formula, symmetry, case, theory, result
BaZrAs2O8, C2/m, -, HSE, length of lattice vector a 8.759 Å; b-axis length 5.591 Å; lattice parameter c 8.002 Å; D_calc 4.296 g/cm3; mean NN distance 1.801 Å; average bond length from Ba to its 6 closest atoms 2.822 Å
hexagonal titanium diboride, -, "Bi incorporated on the Ti sublattice (BiTi), 1 in every 8 substituted", rMS-RPBEl, substitutional energy 9.70 eV
anti-CdCl2-type dicesium oxide (11-20), R-3m, 12.4-Å-thick slab, r²SCAN, surface energy γ 0.23 J/m^2
Au5Ag, Amm2, "neutral Au vacancy (VAu) (site 2 of 5), calculated in a cell of 36 atoms", r²SCAN, density of electronic states g(E) within roughly 0.4 eV on either side of the Fermi level 0.290 states/eV per atom